With PET-MAD-S 1.6 (machine-learned potential), we obtain for the (001) surface of BaAuGa2 (Cmcm) (3.6 Å film) a surface energy of 0.8 J/m2.

Calculations on the orthorhombic SrCuO2 (1 0 0) surface (8.9 Å film) with MACE-MPA-0 (machine-learned potential) yield a surface energy of 0.9 J/m2.

With SevenNet-0 (machine-learned potential), we obtain for the K3OBr (1 0 0) surface (P4/mbm) (18.2 Å film) a surface energy of 0.2 J/m2.

Calculations on the V4Pd5 (0 0 1) surface (I4/mmm) (5.5 Å film) with DFT-HSE06 (remark: doubtful: it includes the strain energy of another functional's geometry) yield a surface energy of 1.7 J/m2.

With PET-OMAD-S (machine-learned potential), we obtain for the MgYPd4Sn2 (11-20) surface (R-3m) (9.2 Å film) a surface energy of 1.0 J/m2.

With DFT-HSE06, we obtain for the MgLaPt4Al2 (11-20) surface (R-3m) (10.7 Å film) (remark: doubtful: it includes the strain energy of another functional's geometry) a surface energy of 1.4 J/m2.

Calculations on the Ni2AgSn4 (0001) surface (R-3m) (8.8 Å film) with DFT-HSE06 (remark: doubtful: it includes the strain energy of another functional's geometry) yield a surface energy of 0.9 J/m2.

Calculations on the (110) surface of PtAuAg2 (Pmm2) (6.9 Å film) with vdW-DF-cx (remark: doubtful: it includes the strain energy of another functional's geometry) yield a surface energy of 1.5 J/m2.